Computed values

Within r²SCAN, Ca2PdAl6 in P-3m1, No. 164 is found to have a DOS at the Fermi level of 0.39 per eV per atom.
Within r²SCAN, Nb4CoSi in P4/mcc, No. 124 is found to have an average imaginary part of the interband relative permittivity (800–2500 nm) of 48.
CuFeCrSe4 in P4_122, No. 91 was studied in r²SCAN, where its formation energy per atom equals -0.49 eV per atom.
Within r²SCAN, Hf2Ni2Cu in Immm, No. 71 is found to have a N(E_F) including spin-orbit coupling of 0.67 per eV per atom and a SOC-corrected cohesive energy of 5.39 eV per atom.
Within r²SCAN, Ti6RhAu in Pm-3, No. 200 is found to have a n(Ti 3d) per atom summed over filled states of 2.9, an occupied Ti 3d band centre relative to E_F of -1.33 eV, a n(Rh 4d) per atom summed over filled states of 8.3, an occupied Rh 4d band centre relative to E_F of -2.94 eV, a n(Au 5d) per atom summed over filled states of 9.4 and an occupied Au 5d band centre relative to E_F of -5.71 eV.
Within r²SCAN, ScTi3Pd12 in P4/mmm is found to have an imaginary part of the interband dielectric function at 3 eV of 32 and an imaginary part of the interband dielectric function at 5 eV of 6.6.
Within r²SCAN, Sc2ZrAg6 in C2/m, No. 12 is found to have a n(Sc 3d) per atom summed over filled states of 1.9, an occupied Sc 3d band centre relative to E_F of -2.00 eV, a n(Zr 4d) per atom summed over filled states of 3.2, an occupied Zr 4d band centre relative to E_F of -2.34 eV, a n(Ag 4d) per atom summed over filled states of 9.7 and an occupied Ag 4d band centre relative to E_F of -5.47 eV.
HfZrBiP in P-3m1, No. 164 was studied in r²SCAN, where its nearest-neighbour bond length d(Hf–P) equals 2.58 angstrom, its nearest-neighbour bond length d(Zr–P) equals 2.60 angstrom and its nearest-neighbour bond length d(Hf–Bi) equals 3.01 angstrom.
Within r²SCAN, DyMg2Cu9 in P6_3/mmc, No. 194 is found to have a formation energy per atom of -0.18 eV per atom.
Within r²SCAN, CaAg4In in F-43m, No. 216 is found to have an unscreened free-electron (Drude) plasma energy of 5.29 eV, a lowest plasmon energy ħω_pl of 9.16 eV, a quasi-static Q_LSPR (−ε_1/ε_2) at 633 nm of 0.73, a fraction of incident sunlight absorbed by an opaque specimen of 31 %, a daylight transmittance of a 10 nm film of 22 % and an average imaginary part of the interband relative permittivity (800–2500 nm) of 26.
KPuTiO6 in P-31c, No. 163 was studied in r2SCAN+U, where its modulus of the titanium nuclear quadrupole coupling e²Qq/h equals 4.00 MHz, its frequency of the uppermost Ti NQR line equals 0.858 MHz, its main component V_zz of the EFG tensor at O equals 4.43 ×10²¹ V/m², its η_Q(O) equals 0.46, its modulus of the oxygen nuclear quadrupole coupling e²Qq/h equals 2.74 MHz and its frequency of the uppermost O NQR line equals 0.792 MHz.
Within r2SCAN shifted to the HSE06 gap, LiTiO(AsO4) in Pnma, No. 62 is found to have a refractive index n_a at 589 nm of 2.03, a refractive index along the b axis at 589 nm of 1.84 and a refractive index at 589 nm for light polarized along c of 1.87.
KAlAs2O7 in P-1 was studied in r2SCAN shifted to the HSE06 gap, where its index of refraction at 589 nm along a principal axis tilted 51° from b equals 1.67, its refractive index at 589 nm for light polarized at 41° to a equals 1.68 and its index of refraction at 589 nm along a principal axis tilted 49° from b equals 1.71.
Within r2SCAN+rVV10, SrCa2SnS4 in P2/m is found to have an elastic tensor component C46 of 15.4 GPa.
TiIBr in Pmn2_1, No. 31 was studied in r2SCAN+U+rVV10, where its avg. Bader vol. (Ti) equals 13.2 Å³, its avg. Bader vol. (I) equals 44.7 Å³ and its avg. Bader vol. (Br) equals 35.5 Å³.
Y3AlC3 in Pmma was studied in r2SCAN+rVV10, where its n(Y 4d) per atom summed over filled states equals 1.9, its occupied Y 4d band centre relative to E_F equals -2.80 eV, its n(Al 3p) per atom summed over filled states equals 2.1, its occupied Al 3p band centre relative to E_F equals -2.33 eV, its n(C 2p) per atom summed over filled states equals 3.2 and its occupied C 2p band centre relative to E_F equals -3.84 eV.
Within r²SCAN, AgCuSnF6 in P-31c is found to have a main component V_zz of the EFG tensor at Sn of 2.96 ×10²¹ V/m², a η_Q(Sn) of 0.00, a main component V_zz of the EFG tensor at F of 10.2 ×10²¹ V/m² and a η_Q(F) of 0.60.
Y2IrSb in Amm2 was studied in r²SCAN, where its optical reflectivity R at 450 nm equals 54 %, its optical reflectivity R at 550 nm equals 50 %, its optical reflectivity R at 633 nm equals 47 % and its optical reflectivity R at 650 nm equals 48 %.
Ba3P3O10Cl in Pca2_1, No. 29 was studied in r²SCAN, where its electron effective mass m_n* (density of states) equals 0.50 m₀, its N_c at 300 K equals 8.9e+18 cm^-3, its splitting between the lowest and second-lowest conduction bands equals 0.44 eV, its hole effective mass m_p* equals 5.7 m₀, its m_h* (DOS) equals 4.3 m₀ and its effective DOS N_v (T = 300 K) equals 2.2e+20 cm^-3.
CoS in P4/m, No. 83 was studied in r2SCAN shifted to the HSE06 gap, where its ordinary index n_o at 589 nm (E ⊥ c) equals 3.14 and its refractive index at 589 nm for light polarized along c equals 3.24.
Y2O2(O2) in C2/m was studied in GW (G0W0@r2SCAN), where its calculated energy gap equals 6.49 eV.
Within r²SCAN, ScAgInSn in Pmmm, No. 47 is found to have an elastic tensor component C44 of 47.6 GPa, an elastic tensor component C55 of 32.8 GPa and an elastic tensor component C66 of 41.9 GPa.
ZrPTe in Immm, No. 71 was studied in r²SCAN, where its resistivity–mean free path product along the worst axis equals 240 ×10⁻¹⁶ Ω m².
Ag3Sc3HfSe8 in R-3m was studied in r2SCAN shifted to the HSE06 gap, where its n_∞ equals 2.88, its electronic part of the relative permittivity (ε_el) equals 8.27, its refractive index at 589 nm equals 3.33, its long-wavelength birefringence equals 0.156, its optical anisotropy Δn (589 nm) equals 0.338 and its direct-transition absorption onset at α = 1 × 10⁴ cm⁻¹ equals 2.37 eV.
Within r2SCAN+rVV10 shifted to the HSE06 gap, C9H3N3 in C2/c, No. 15 is found to have a direct-transition absorption onset at α = 1 × 10⁴ cm⁻¹ of 4.11 eV, a calculated blueshift of the absorption onset from the bandgap of 0.00 eV, a direct-transition absorption onset at α = 10 × 10⁴ cm⁻¹ of 4.19 eV, a 589 nm absorption coefficient due to k-conserving transitions of 0.00 per μm and a η_max of an ideal 0.5 μm thick solar cell (direct transitions only) of 0.0 %.
rocksalt DyS was studied in r²SCAN, where its mean net atomic charge of Dy from Bader analysis equals 1.65 e and its mean net atomic charge of S from Bader analysis equals -1.65 e.
KNiNpS3 in Cmcm, No. 63 was studied in r²SCAN, where its net magnetic moment μ equals 0.00 μB/atom.
LaTiSbO6 in P-31c was studied in r²SCAN, where its avg. Bader vol. (La) equals 19.3 Å³, its avg. Bader vol. (Ti) equals 6.8 Å³, its avg. Bader vol. (Sb) equals 8.9 Å³ and its avg. Bader vol. (O) equals 14.6 Å³.
Within r²SCAN, MgPtO3 in R3c, No. 161 is found to have an electron effective mass m_n* (density of states) of 4.6 m₀, a N_c at 300 K of 2.5e+20 cm^-3, a splitting between the lowest and second-lowest conduction bands of 0.49 eV, a hole effective mass m_p* of 1.9 m₀, a m_h* (DOS) of 7.6 m₀ and an effective DOS N_v (T = 300 K) of 5.3e+20 cm^-3.
Within r²SCAN, Tl2ScF5 in C2/c, No. 15 is found to have a main component V_zz of the EFG tensor at Tl of -4.96 ×10²¹ V/m², a η_Q(Tl) of 0.95, a main component V_zz of the EFG tensor at Sc of 3.54 ×10²¹ V/m², a η_Q(Sc) of 0.43, a modulus of the scandium nuclear quadrupole coupling e²Qq/h of 18.8 MHz and a frequency of the uppermost Sc NQR line of 3.96 MHz.
ScNiRuIn in Pmmm was studied in r²SCAN, where its volume per atom equals 15.7 A^3/atom.
C8H8AgN3O3 in P-1, No. 2 was studied in r2SCAN+rVV10, where its shear elastic modulus equals 6.7 GPa, its Young's modulus of elasticity equals 18.3 GPa, its Poisson ratio (ν) equals 0.36, its mass per unit volume equals 2.26 g/cm^3, its bulk modulus equals 19.5 GPa and its universal anisotropy index (5G_V/G_R + K_V/K_R − 6) equals 2.7.